compound  symmetry  method  result
Rh2ZrAl  P4/mmm  r2SCAN  nearest neighbours (Rh–Al) 2.60 Å; nearest neighbours (Rh–Zr) 2.85 Å
tetragonal Pd$_9$Ga$_2$Bi  P4/mmm  r2SCAN  nearest neighbours (Pd–Ga) 2.71 Å; nearest neighbours (Pd–Pd) 2.73 Å; nearest neighbours (Pd–Bi) 2.82 Å